{"compound": "reaction Ru(dmbd)(CO)3* → Ru(CH3C(CH)C(CH2)CH3)(CO)3* + H* on Ru(10-15) precovered with 1.2 dmbd per nm²", "system": "1.69 nm² cell, dmbd: 2,3-dimethylbutadiene", "method": "harmonic transition-state theory on r²SCAN+rVV10//rev-vdW-DF2", "remark": "the same calculation in rev-vdW-DF2 missed its lab check on clean surfaces' barriers; an adsorbed state may be short-lived; may be too fast, as any rise to the separated fragments isn't counted", "log10 k_fwd (s⁻¹) at 200 °C": 8.0, "log10 k_fwd (s⁻¹) at 300 °C": 8.6, "log10 k_fwd (s⁻¹) at 400 °C": 9.0}
{"compound": "the reaction Rh(CH2CHCHCH2)(Cp)* + O* → Rh(CH2CHCHCH2)* + cyclo[CH(O)CHCHCHCH]* on Rh(100)", "method": "harmonic transition-state theory on RPBE//rev-vdW-DF2", "remark": "an adsorbate's ring lies on the surface, and has nearly left its metal; only an estimate, as no saddle converged", "log10 of the site-normalized forward rate constant in s⁻¹ at unit coverages, 200 °C": 0.4, "log10 of the site-normalized forward rate constant in s⁻¹ at unit coverages, 300 °C": 2.6, "log10 of the site-normalized forward rate constant in s⁻¹ at unit coverages, 400 °C": 4.2}
{"compound": "the reaction Ir(CH3C(O)CHC(CH2)O)(C2H4)2* → Ir(C2H4)2* + CH3C(O)CHC(CH2)O* on Ir(100)", "method": "harmonic transition-state theory on r²SCAN+rVV10//rev-vdW-DF2", "remark": "the same calculation in rev-vdW-DF2 missed its lab check on barriers; a bond is so stretched that an adsorbate may be little more than its pieces; the barrier may be too low, as DFT didn't follow the whole path", "log10 k_fwd (s⁻¹) at 200 °C": 10.7, "log10 k_fwd (s⁻¹) at 300 °C": 11.1, "log10 k_fwd (s⁻¹) at 400 °C": 11.3, "300 °C reverse rate constant per site at unit coverages, log10(k/s⁻¹)": 3.3}
{"compound": "reaction Mo(N(CH3)2)4* + H* → Mo(N(CH3)2)3* + HN(CH3)2* on Mo(321)", "method": "harmonic transition-state theory on r²SCAN+rVV10//rev-vdW-DF2", "remark": "the same calculation in rev-vdW-DF2 missed its lab check on barriers; the barrier may be far too high, as the path may not begin at the reactant's lowest pose; only an estimate, as no saddle converged", "log10 of the site-normalized forward rate constant in s⁻¹ at unit coverages, 200 °C": 1.8, "log10 of the site-normalized forward rate constant in s⁻¹ at unit coverages, 300 °C": 3.8, "log10 of the site-normalized forward rate constant in s⁻¹ at unit coverages, 400 °C": 5.2, "300 °C reverse rate constant per site at unit coverages, log10(k/s⁻¹)": -5.2}